Within DFT (PBEsol), MoAlGe (P3<sub>2</sub>12, trigonal) (-1.2% biaxial strain in the (0001) plane) is found to have an electronic DOS in a window of about ±0.2 eV centered on the Fermi energy of 0.574 states/eV per atom, an E<sub>strain</sub> of 5.413 meV/atom and an average in-plane normal stress (+ tensile, − compressive) of -4.878 GPa.

Within DFT (PBE), CdMg<sub>2</sub>Bi<sub>2</sub> (P-3m1, trigonal) is found to have an electronic DOS in a window of about ±0.2 eV centered on the Fermi energy of 0.285 states/eV per atom.

Within DFT (PBEsol), ordered Hf<sub>0.5</sub>Ti<sub>0.5</sub>Si<sub>0.5</sub>Ge<sub>0.5</sub> (Pmm2, orthorhombic) (at 2 GPa) is found to have an electronic DOS in a window of about ±0.2 eV centered on the Fermi energy of 0.523 states/eV per atom.

Within DFT (PBEsol), Na4Au3 (Cmmm) (+0.5% biaxial strain in the (001) plane) is found to have an electronic DOS in a window of about ±0.2 eV centered on the Fermi energy of 0.261 states/eV per atom, an E<sub>strain</sub> of 0.256 meV/atom and an average in-plane normal stress (+ tensile, − compressive) of 0.456 GPa.

Within DFT (PBE), ordered NbW<sub>0.5</sub>Mo<sub>1.5</sub> (Cmm2, orthorhombic) (-2% biaxial strain in the (001) plane) is found to have an electronic DOS in a window of about ±0.2 eV centered on the Fermi energy of 0.525 states/eV per atom, an E<sub>strain</sub> of 16.07 meV/atom and an average in-plane normal stress (+ tensile, − compressive) of -7.837 GPa.

Within DFT (PBEsol), NiAg<sub>2</sub>Al<sub>3</sub> (P4/mmm, tetragonal) (-0.75% biaxial strain in the (001) plane) is found to have an electronic DOS in a window of about ±0.2 eV centered on the Fermi energy of 0.253 states/eV per atom, an E<sub>strain</sub> of 0.521 meV/atom and an average in-plane normal stress (+ tensile, − compressive) of -0.481 GPa.

Within DFT (PBEsol), ordered WGe<sub>0.5</sub>Si<sub>1.5</sub> (Amm2, orthorhombic) (+3% biaxial strain in the (100) plane) is found to have an electronic DOS in a window of about ±0.2 eV centered on the Fermi energy of 0.162 states/eV per atom, an E<sub>strain</sub> of 37.83 meV/atom and an average in-plane normal stress (+ tensile, − compressive) of 14.05 GPa.

Within PW91, Cu2TlSe2 (I4/mmm) (+2.4% biaxial strain in the (100) plane, other dimensions held) is found to have an electronic DOS in a window of about ±0.2 eV centered on the Fermi energy of 0.455 states/eV per atom.

Within DFT (PBE), PdCuAuBi (F-43m, cubic) (at 5 GPa) is found to have an electronic DOS in a window of about ±0.2 eV centered on the Fermi energy of 0.269 states/eV per atom and a Fermi velocity averaged over the Fermi surface of 8.733 10⁵ m/s.

Within DFT (PBEsol), Rh<sub>2</sub>NiCu<sub>2</sub>Al<sub>5</sub> (C2/m, monoclinic) (-1.6% uniaxial strain along [010]) is found to have an electronic DOS in a window of about ±0.2 eV centered on the Fermi energy of 0.310 states/eV per atom, an E<sub>strain</sub> of 2.459 meV/atom and a stress along the uniaxial loading direction (positive for tension) of -3.527 GPa.

TiW4 (Fmmm) (+1.6% biaxial strain in the (001) plane) was studied in DFT (PBEsol), where its electronic DOS in a window of about ±0.2 eV centered on the Fermi energy equals 0.703 states/eV per atom, its E<sub>strain</sub> equals 11.36 meV/atom and its average in-plane normal stress (+ tensile, − compressive) equals 7.111 GPa.

Within AM05, FePtNi<sub>2</sub> (P-6m2, hexagonal) (+2.4% uniaxial strain along [1-100], other dimensions held) is found to have an electronic DOS in a window of about ±0.2 eV centered on the Fermi energy of 1.145 states/eV per atom, a Fermi velocity averaged over the Fermi surface of 2.760 10⁵ m/s, a DOS spin polarization near E<sub>F</sub> of -65.99 % and a largest atomic spin magnetic moment of 2.695 μB.